When the entrance-channel complex of the gas-phase InF₃ + CH₃ → InF₂ + CH₃F abstraction (calculated as a doublet) is calculated with ωB97X-D3(BJ), the r_In–F (bond cleaved in the reaction) is 1.94 angstrom, the Mayer bond order for the indium–fluorine bond that undergoes cleavage in the reaction is 0.86, the carbon–fluorine distance for the bond that the reaction forms is 3.31 angstrom and the Mayer bond order of the C–F bond formed in the reaction is 0.00.
We ran ωB97X-D3(BJ) on the product-side complex on the gas-phase silylation pathway from InF₃ + SiH₄ to In(SiH₃)F₂ + HF (S = 0) and found that its r_In–F (bond cleaved in the reaction) is 2.34 angstrom, its Mayer bond order for the indium–fluorine bond that undergoes cleavage in the reaction is 0.27, its r_H–Si (bond cleaved in the reaction) is 4.15 angstrom, its Mayer bond order for the hydrogen–silicon bond that undergoes cleavage in the reaction is 0.00, its indium–silicon distance for the bond that the reaction forms is 2.51 angstrom and its Mayer bond order of the In–Si bond formed in the reaction is 0.96.